First-principles data

With PBEsol at r2SCAN's lattice, we obtain for manganese on the gallium site complexed with beryllium on the gallium site in hexagonal GaN (Cs-symmetric defect, net charge +1) an average distance between the defect Be atom and 3 neighboring N atoms of 1.752 angstrom.